Calculated properties

According to MS-PBEl, Cd2Si [Fm-3m] has a cell volume per atom of 22.1 Å³/atom.